(0001) surface of AlN, three quarters of its topmost aluminum atoms capped by NH₂ and the remainder by NH₃, following adsorption of 2.0 HF per square nanometer, 1.00 nm² surface cell; r2SCAN+rVV10 (remark: from a provisional projection; the polar slab has an unscreened field); bond-averaged F-Al ICOHP for added F atoms with Al coordination number 1 -7.01 eV; average covalent bond order ICOBI between F and Al for newly added F bonded to 1 Al 0.53
clean β-Ga₂O₃(010) surface, surface Ga atom (bonded to 3 O, and to Cl of the adsorbate; 0.1 Å below the adsorbate-free surface's top heavy atom) beside reacted Cl2 (split into Cl (on O) and Cl (on Ga)), areal coverage of 0.73 per square nanometer; r2SCAN ΔSCF on r2SCAN+rVV10 geometries (remark: its lab check passed, but had no case like this; the surface is metastable, as it has a lower form; its calibration, in a metal, may not carry over; other products may be lower); Ga 2p3/2 core-level binding energy (CLBE, from the surface's pre-adsorption vacuum level, aligned to one measured peak) 1123.31 eV
octafluorocyclobutane adsorbed on Si(111), with one CH3 on each top Si atom, adsorbed without dissociation, 0.87/nm²; HSE06-D3//r2SCAN+rVV10 (remark: not checked against measurements); Ead (negative values indicate attraction to the surface) -0.21 eV
Si₂CN₄ (silicon carbodiimide nitride) (Aea2, no. 41), Ga_C; r2SCAN with HSE06 band edges + a polaron self-interaction correction (remark: the host's gap may be too narrow; this method missed its lab check); charge-state transition level (0/-) referenced to the VBM 2.15 eV; charge-state transition level (0/-) under the CBM 3.62 eV